AgGaSn₂Bi₄ (space group I4/mmm, no. 139)
functional: r2SCAN+rVV10
density ρ: 9.15 g/cm³
formation energy ΔEcp relative to the most competing phases: 174 meV/atom
cohesion energy: 2.75 eV atom⁻¹
density of states at the Fermi level: 0.51 per eV per atom

NiPd2F6 (space group P21/c)
functional: r2SCAN+U+rVV10
density ρ: 5.61 g/cm³
formation energy ΔEcp relative to the most competing phases: 21 meV/atom

ScTiPt2 (space group Pmmn)
functional: r²SCAN
density ρ: 11.63 g/cm³
formation energy ΔEcp relative to the most competing phases: 12 meV/atom
cohesion energy: 6.18 eV atom⁻¹
density of states at the Fermi level: 0.45 per eV per atom

Sn₃SiO₅ (space group P2/c, no. 13)
functional: r2SCAN+rVV10
density ρ: 5.55 g/cm³
formation energy ΔEcp relative to the most competing phases: 53 meV/atom
cohesion energy: 5.22 eV atom⁻¹

Sc₄Ge₄NO₂F₂₇ (space group P1, no. 1)
functional: r2SCAN+rVV10
density ρ: 3.14 g/cm³
cohesion energy: 4.87 eV atom⁻¹

Zn₂PN₃ (space group Cmc2₁, no. 36)
functional: r²SCAN
density ρ: 5.40 g/cm³
formation energy ΔEcp relative to the most competing phases: -202 meV/atom
cohesion energy: 4.00 eV atom⁻¹

NiHf₂GeTe₅ (space group R3m, no. 160)
functional: r2SCAN+rVV10
density ρ: 7.45 g/cm³
formation energy ΔEcp relative to the most competing phases: 30 meV/atom
cohesion energy: 4.57 eV atom⁻¹
density of states at the Fermi level: 0.09 per eV per atom

Fe₄S₃ (space group R3c, no. 161)
functional: r2SCAN+rVV10
density ρ: 4.49 g/cm³
formation energy ΔEcp relative to the most competing phases: 67 meV/atom
cohesion energy: 4.52 eV atom⁻¹